Calculated properties

tetragonal HfPd3Zn2 (P4/mmm, No. 123) | LDA | DOS near EF (about ±0.4 eV): 0.455 states/eV per atom